First-principles data

crystal; symmetry; method; density [g cm⁻³]; energy above the convex hull of competing phases [meV per atom]; cohesive energy (E_coh) [eV/atom]
W₃O₆(BO₃)₂; Cm, #8; r²SCAN; 5.42; 40; 6.48